Computed values

* CsRb2InBr3Cl (space group Pm), -0.8% biaxial strain in the (001) plane: DFT-r2SCAN longest distance from Cl to its first shell of neighbours 3.547 Å, strain normal to the (001) plane 1.042 %
* HgCd3STe3 (space group P3m1), on the lattice of HgZn3STe3: DFT-PBEsol (remark: without LO-TO splitting) highest zone-center phonon frequency 313 cm⁻¹
* LiY2O3H (space group Immm): DFT-r2SCAN bulk modulus 156 GPa
* Sn₂Pb₃Se₆ (space group C2), on the lattice of Sn2Ge3Se6: DFT-PBEsol density of states within about 0.4 eV of the Fermi level 0.351 states/eV per atom